Calculated properties

At the PBEsol+U+SOC level, Ni1 O6 P2 (C2/m) shows a magnetization M of 0.22 μ_B/atom.